[r2SCAN] alpha-MoB (remark: not checked against measurements): S_F, summed over both spins = 29.4 Å⁻², Fermi velocity averaged over the Fermi surface = 6.57 ×10⁵ m/s, electronic density of states at the Fermi energy, N(E_F) = 0.306 states/(eV atom)
[RPBE] Pt₃Ge₂ (Cmcm, No. 63) (remark: not checked against measurements; the lattice has imaginary phonons at 295 K in one or more functionals): S_F, summed over both spins = 22.4 Å⁻², Fermi velocity averaged over the Fermi surface = 6.82 ×10⁵ m/s, electronic density of states at the Fermi energy, N(E_F) = 0.390 states/(eV atom)
[HSE06] delafossite CoPtO₂ (remark: not checked against measurements): S_F, summed over both spins = 13.4 Å⁻², Fermi velocity averaged over the Fermi surface = 14.1 ×10⁵ m/s, electronic density of states at the Fermi energy, N(E_F) = 0.0600 states/(eV atom)